Calculated properties

LDA gives wurtzite AlN doped with 8.33% In on the cation sites (zero external stress, random alloy modelled by one Al44In4N48 SQS, no domain walls) (remark: the same calculation in r2SCAN+rVV10 missed its lab check) a d33 piezoelectric coefficient of 5.8 pm/V, a d31 piezoelectric coefficient of -2.5 pm/V, a d15 piezoelectric coefficient of -3.6 pm/V and a clamped-film piezoelectric coefficient d33,f along c of 4.27 pm/V.

GGA-PBEsol predicts that wurtzite Ga0.75Sc0.25N with In on 12.5% of the cation sites (stress-free, one quasi-random Ga30Sc12In6N48 cell, single domain) (remark: the same calculation in r2SCAN+rVV10 missed its lab check) has a d33 piezoelectric coefficient of 10.0 pm/V, a d31 piezoelectric coefficient of -4.1 pm/V, a d15 piezoelectric coefficient of -4.0 pm/V and a clamped-film piezoelectric coefficient d33,f along c of 6.11 pm/V.

r²SCAN gives wurtzite Ga0.75Sc0.25N doped with 12.5% Gd on the cation sites (zero external stress, random alloy modelled by one Ga30Sc12Gd6N48 SQS, no domain walls) (remark: the same calculation in r2SCAN+rVV10 missed its lab check) a d33 piezoelectric coefficient of 17.6 pm/V, a d31 piezoelectric coefficient of -6.9 pm/V, a d15 piezoelectric coefficient of -3.3 pm/V and a clamped-film piezoelectric coefficient d33,f along c of 9.73 pm/V.

LDA gives (Sr, Sn)-codoped w-GaN with Sr on 12.5% and Sn on 12.5% of cation sites (zero external stress, random alloy modelled by one Ga36Sr6Sn6N48 SQS, no domain walls) (remark: the same calculation in r2SCAN+rVV10 missed its lab check; the gap is narrow, which makes responses unsure) a d33 piezoelectric coefficient of 4.6 pm/V, a d31 piezoelectric coefficient of -2.4 pm/V, a d15 piezoelectric coefficient of -4.9 pm/V and a clamped-film piezoelectric coefficient d33,f along c of 2.94 pm/V.

GGA-PBEsol predicts that wurtzite AlN in which Ca replaces 6.25% of the cations and 2.08% of the N sites are left vacant for charge compensation (zero external stress, random alloy modelled by one Al45Ca3N47 SQS, no domain walls) (remark: the same calculation in r2SCAN+rVV10 missed its lab check) has a d33 piezoelectric coefficient of 11.2 pm/V, a d31 piezoelectric coefficient of -3.0 pm/V, a d15 piezoelectric coefficient of -3.8 pm/V and a clamped-film piezoelectric coefficient d33,f along c of 9.19 pm/V.

GGA-PBEsol predicts that polar orthorhombic (Pca21) Hf0.5Zr0.5O2 with Y on 12.5% of the cation sites, Ce on 6.25% of the cation sites and compensating vacancies on 3.12% of the O sites (stress-free, one quasi-random Hf13Zr13Y4Ce2O62 cell, single domain, axis 1 the long one and 3 along the polarization as counted from fluorite) (remark: not checked against measurements; the polar phase is strongly distorted; a more distorted form of the stress-free polar phase is lower; functionals disagree widely) has a d33 piezoelectric coefficient of -1.5 pm/V and a clamped-film piezoelectric coefficient d33,f along c of -0.88 pm/V.

r²SCAN gives polar orthorhombic (Pca21) Hf0.5Zr0.5O2 with S on 6.25% of the anion sites (stress-free, one quasi-random Hf16Zr16O60S4 cell, single domain, axis 1 the long one and 3 along the polarization as counted from fluorite) (remark: not checked against measurements) a d33 piezoelectric coefficient of -3.3 pm/V, a d31 piezoelectric coefficient of -1.7 pm/V, a d32 piezoelectric coefficient of -2.6 pm/V, a d15 piezoelectric coefficient of -1.5 pm/V, a d24 piezoelectric coefficient of 13.7 pm/V and a clamped-film piezoelectric coefficient d33,f along c of -4.89 pm/V.

r2SCAN+rVV10 predicts that wurtzite GaN doped with 16.7% Dy on the cation sites (zero external stress, random alloy modelled by one Ga40Dy8N48 SQS, no domain walls) (remark: this method missed its lab check) has a d33 piezoelectric coefficient of 6.9 pm/V, a d31 piezoelectric coefficient of -3.2 pm/V, a d15 piezoelectric coefficient of -4.5 pm/V and a clamped-film piezoelectric coefficient d33,f along c of 4.36 pm/V.

GGA-PBEsol predicts that Hf0.5Zr0.5O2:Ni (Pca2₁, 9.38% cation-site substitution, 4.69% of O sites vacant for charge balance) (stress-free, one Zr15Hf14Ni3O61 SQS, monodomain, 1 = long axis, 3 = polarization direction with fluorite as the nonpolar reference) (remark: not checked against measurements; the gap is narrow, which makes responses unsure) has a d33 piezoelectric coefficient of -2.1 pm/V, a d31 piezoelectric coefficient of 0.5 pm/V, a d32 piezoelectric coefficient of -1.6 pm/V, a d15 piezoelectric coefficient of 0.9 pm/V, a d24 piezoelectric coefficient of 19.3 pm/V and a clamped-film piezoelectric coefficient d33,f along c of -2.61 pm/V.

r2SCAN+rVV10 predicts that Hf0.5Zr0.5O2:(Gd,Ta) in the polar Pca2₁ phase, on 3.12% and 3.12% of cation sites respectively (stress-free, one Hf15Zr15GdTaO64 SQS, monodomain, 1 = long axis, 3 = polarization direction with fluorite as the nonpolar reference) (remark: not checked against measurements) has a d33 piezoelectric coefficient of -2.5 pm/V, a d31 piezoelectric coefficient of -2.9 pm/V, a d32 piezoelectric coefficient of -2.3 pm/V, a d15 piezoelectric coefficient of -2.8 pm/V, a d24 piezoelectric coefficient of 7.6 pm/V and a clamped-film piezoelectric coefficient d33,f along c of -4.18 pm/V.

LDA predicts that wurtzite AlN with Ca on 33.3% of the cation sites and V on 16.7% of the cation sites (stress-free, one quasi-random Al24Ca16V8N48 cell, single domain) (remark: the same calculation in r2SCAN+rVV10 missed its lab check) has a d33 piezoelectric coefficient of 13.2 pm/V, a d31 piezoelectric coefficient of -8.1 pm/V, a d15 piezoelectric coefficient of -12.9 pm/V and a clamped-film piezoelectric coefficient d33,f along c of 5.02 pm/V.

r2SCAN+rVV10 gives ZrO2:(Ca,W) in the polar Pca2₁ phase, on 6.25% and 6.25% of cation sites respectively (stress-free, one Zr28Ca2W2O64 SQS, monodomain, 1 = long axis, 3 = polarization direction with fluorite as the nonpolar reference) (remark: not checked against measurements) a d33 piezoelectric coefficient of -3.1 pm/V, a d31 piezoelectric coefficient of -4.2 pm/V, a d32 piezoelectric coefficient of -2.9 pm/V, a d15 piezoelectric coefficient of -3.4 pm/V, a d24 piezoelectric coefficient of 9.4 pm/V and a clamped-film piezoelectric coefficient d33,f along c of -5.23 pm/V.

GGA-PBEsol gives HfO2:In (Pca2₁, 6.25% cation-site substitution, 1.56% of O sites vacant for charge balance) (stress-free, one Hf30In2O63 SQS, monodomain, 1 = long axis, 3 = polarization direction with fluorite as the nonpolar reference) (remark: not checked against measurements) a d33 piezoelectric coefficient of -1.6 pm/V, a d31 piezoelectric coefficient of -2.5 pm/V, a d32 piezoelectric coefficient of -1.5 pm/V, a d15 piezoelectric coefficient of -1.7 pm/V, a d24 piezoelectric coefficient of 7.5 pm/V and a clamped-film piezoelectric coefficient d33,f along c of -2.95 pm/V.

LDA predicts that wurtzite AlN with Mg on 25% of the cation sites and V on 12.5% of the cation sites (stress-free, one quasi-random Al30Mg12V6N48 cell, single domain) (remark: the same calculation in r2SCAN+rVV10 missed its lab check; the gap is narrow, which makes responses unsure) has a d33 piezoelectric coefficient of 13.5 pm/V, a d31 piezoelectric coefficient of -5.0 pm/V, a d15 piezoelectric coefficient of -2.8 pm/V and a clamped-film piezoelectric coefficient d33,f along c of 8.43 pm/V.

GGA-PBEsol gives wurtzite AlN doped with 41.7% Y on the cation sites (zero external stress, random alloy modelled by one Al28Y20N48 SQS, no domain walls) (remark: the same calculation in r2SCAN+rVV10 missed its lab check) a d33 piezoelectric coefficient of 31.1 pm/V, a d31 piezoelectric coefficient of -13.1 pm/V, a d15 piezoelectric coefficient of -5.9 pm/V and a clamped-film piezoelectric coefficient d33,f along c of 13.52 pm/V.

r²SCAN gives ZrO2:(Mg,W) in the polar Pca2₁ phase, on 3.12% and 3.12% of cation sites respectively (stress-free, one Zr30MgWO64 SQS, monodomain, 1 = long axis, 3 = polarization direction with fluorite as the nonpolar reference) (remark: not checked against measurements) a d33 piezoelectric coefficient of -2.2 pm/V, a d31 piezoelectric coefficient of -7.0 pm/V, a d32 piezoelectric coefficient of -2.8 pm/V, a d15 piezoelectric coefficient of -5.3 pm/V, a d24 piezoelectric coefficient of 8.5 pm/V and a clamped-film piezoelectric coefficient d33,f along c of -4.68 pm/V.